First-principles data

Compound  System  Theory  Remark  Charge-state transition level (0/2-) under the CBM [eV]  Charge-state transition level (0/2-) referenced to the VBM [eV]
interstitial O in amorphous InGaZnO4 (cooled at 270 K/ps)  at a site where it rests at charge 0 as a peroxide ion, with O bonded to Ga at 2.05 Å, and O bonded to Zn at 1.98 Å, In at 2.28 Å, In at 2.29 Å  HISS  a learned potential made the glass; not checked against measurements, and a related check on crystals missed; one site in one model; includes a lasting rearrangement of the glass  1.70  1.72